CaMgRb2F6 (Fm-3m) by PBE+D3 -> volume 16.0 Å³ per atom
Al<sub>6</sub>P<sub>3</sub>Sb<sub>2</sub>As (C2) by PET-MAD-S 1.6 (machine-learned potential) -> volume 23.7 Å³ per atom